First-principles data

Compound, Method, Remark, Result
silicon barium lanthanum oxynitride glass (Si0.61Ba0.26La0.13O1.368N0.204), r2SCAN+rVV10, a learned potential made the glass, harmonic heat capacity (500 K) 0.560 J/(g K); harmonic heat capacity (600 K) 0.588 J/(g K)
amorphous Ge25Se75, r2SCAN+D3, a learned potential made the glass, formation energy -0.126 eV/atom